Within N12, Ge2Sn2S3Se (Cm, monoclinic) is found to have a computed smallest direct gap of 0.347 eV.
Within r2SCAN, In4BP4Bi (Imm2, orthorhombic) is found to have a density of states within about 0.2 eV of the Fermi level of 0.112 states/eV per atom.